Computed values

GW (G0W0 from PBEsol) gives cubic BN a calculated band gap of 6.1 eV. Experiment gives it a band gap of 6.36 eV (zincblende, 298 K).